Calculations on zinc-site holmium (Ho_Zn) in 15R-ZnS (site 3a at 0 0 0.4) with r2SCAN with HSE06 band edges (remark: 4f levels left out) yield a donor level (+1/0) above E_v of 3.38 eV, a donor level (+1/0) below E_c of 0.04 eV, an acceptor level (0/−1) above E_v of 3.40 eV and an acceptor level (0/−1) below E_c of 0.03 eV.
Calculations on the tantalum vacancy (V_Ta) in monoclinic GeTa2O6 [Cc] (site 4a at 0.16 0.25 0.37) with HSE06 yield a transition level (−3/−5) above E_v of 2.34 eV and a transition level (−3/−5) below E_c of 0.96 eV.
With r2SCAN with HSE06 band edges, we obtain for the calcium vacancy (V_Ca) in orthorhombic CaSe2O5 [Pbca] a double acceptor level (−1/−2) above E_v of 1.84 eV and a double acceptor level (−1/−2) below E_c of 3.06 eV.
With HSE06, we obtain for tin-site iron (Fe_Sn) in 2H-SnS2 (remark: further charges may be stable) a transition level (+4/0) above E_v of 0.75 eV, a transition level (+4/0) below E_c of 1.57 eV, an acceptor level (0/−1) above E_v of 1.44 eV and an acceptor level (0/−1) below E_c of 0.88 eV.